Simulation summary

Q: What does HSE06 give for MgZn3S2Te2 (C2) (remark: doubtful: it includes the strain energy of another functional's geometry)?
A: The mixing energy relative to Mg2STe and Zn2STe in the I-42d structure is 6.258 meV/atom.